Computed values

wurtzite GaN [P63mc], Fe on Ga's site next to Sc on Ga's site, charge 0, spin 5/2, about C1 symmetry, nucleus: Ga with 4 N at 1.93 to 1.96 Å, 3.21 Å from the atom with the most spin by HSE06 (remark: the isotropic part lacks core polarization) => ⁶⁹Ga A-tensor eigenvalue of least magnitude 5.86 MHz, ⁶⁹Ga A-tensor eigenvalue of intermediate magnitude 6.57 MHz, principal value of A(⁶⁹Ga) with the greatest magnitude 9.50 MHz